Computed values

r²SCAN+rVV10 predicts that GaN(0001), with OH on three in four of the top Ga atoms and H2O on the rest, after adsorbing 3.8 HF per nm² (1.05 nm² cell) (remark: a rebuilt layer, which a real surface needn't reach; the polar slab has an unscreened field; the starting surface has a lower form) has a number of broken back bonds in the cell of 8. r²SCAN+rVV10 predicts that bare 2×2-reconstructed Si(111) containing adatoms and rest atoms, following bromine adsorption to 1.3 × 10¹⁴ cm⁻² (1.53 nm² cell) has a number of broken back bonds in the cell of 0. r²SCAN+rVV10 predicts that a rearranged form of bare monoclinic ZrO2(001), after replacing 8.4 O per nm² by S (1.07 nm² cell) (remark: a rebuilt layer, which a real surface needn't reach) has a number of broken back bonds in the cell of 2. r²SCAN+rVV10 predicts that H-passivated 4H-SiC(0001), one H on each outermost Si, after 6.1 HCl per nm² have been taken up (0.98 nm² cell) (remark: a rebuilt layer, which a real surface needn't reach; on the hexagonally stacked one of this polytype's two terraces) has a number of broken back bonds in the cell of 7.